When zirconium-site molybdenum (Mo_Zr) in monoclinic ZrO2 (charge +1, spin 1/2, about C1 symmetry, nucleus: Zr with 7 O at 2.05 to 2.27 Å, 3.43 Å from the atom with the most spin) is calculated with PBEsol on HSE06 geometries (remark: hardly checked against measurements for such a metal; the isotropic part lacks core polarization), the anisotropic component (A∥ − A_iso)/2 of the ⁹¹Zr hyperfine tensor is -1.53 MHz.
When hafnium-site tantalum (Ta_Hf) in ZrHfO4 (Pc) (polar orthorhombic phase, Hf and Zr in alternate (001) planes, charge 0, spin 1/2, about C1 symmetry, nucleus: Zr with 7 O at 2.04 to 2.26 Å, 3.46 Å from the atom with the most spin) is calculated with PBEsol on HSE06 geometries (remark: hardly checked against measurements for such a metal; the isotropic part lacks core polarization), the anisotropic component (A∥ − A_iso)/2 of the ⁹¹Zr hyperfine tensor is -0.62 MHz.